{"formula": "missing O atom with F added, near the boundary of amorphous Al2O3 on amorphous InGaZnO4", "case": "1.5 Å into the amorphous InGaZnO4 from interface 1", "xc": "HISS", "remark": "one site in one model; a nearby site is lower; a lower state of another sort isn't counted; a lower structure may be missing; not checked against measurements", "passivation reaction energy at the midgap Fermi level of amorphous InGaZnO4, chemical potential set by F2 molecules (negative if exothermic) [eV]": -3.86, "reaction energy of passivation by HF with release of 1/2 H2, Fermi level at midgap of amorphous InGaZnO4 (negative = exothermic) [eV]": -0.82}
{"formula": "W-for-Ga substitution with extra F near the interface of a-SiO2 capping a-InGaZnO4 (model 2)", "case": "2.5 Å into the amorphous InGaZnO4 from interface 1", "xc": "HISS", "remark": "one site in one model; includes a wider rearrangement of the stack; not checked against measurements", "passivation reaction energy at the midgap Fermi level of amorphous InGaZnO4, chemical potential set by F2 molecules (negative if exothermic) [eV]": -2.51, "reaction energy of passivation by HF with release of 1/2 H2, Fermi level at midgap of amorphous InGaZnO4 (negative = exothermic) [eV]": 0.53}
{"formula": "O vacancy decorated with 2 F atoms near the amorphous HfO2/amorphous InGaZn4O7 interface", "case": "0.2 Å into the amorphous HfO2 from interface 1", "xc": "r2SCAN", "remark": "one site in one model; the defect moves or rebonds away from this site; a lower structure may be missing; not checked against measurements", "passivation reaction energy at the midgap Fermi level of amorphous InGaZn4O7, chemical potential set by F2 molecules (negative if exothermic) [eV]": -4.30, "passivation energy from 2 HF with H2 as by-product, negative when exothermic, Fermi level mid-gap in amorphous InGaZn4O7 [eV]": 1.33}
{"formula": "O vacancy decorated with 2 F atoms near the amorphous HfO2/amorphous In2O3 interface", "case": "2.0 Å into the amorphous HfO2 from interface 1", "xc": "r2SCAN", "remark": "one site in one model; a lower structure may be missing; not checked against measurements", "passivation reaction energy at the midgap Fermi level of amorphous In2O3, chemical potential set by F2 molecules (negative if exothermic) [eV]": -5.91, "passivation energy from 2 HF with H2 as by-product, negative when exothermic, Fermi level mid-gap in amorphous In2O3 [eV]": -0.27}